missing O atom near the interface of amorphous Al2O3 with amorphous SiO2, z = 1.7 Å into a-SiO2 (z = 0 at interface 1), bonding neighbors: 2 Si
functional: HISS
remark: one site in one model; a metastable level in HSE06; not converged with the cell's size; the same calculation in HSE06 missed its lab check
ε(+2/+1) − E_VBM, a-Al2O3: 3.68 eV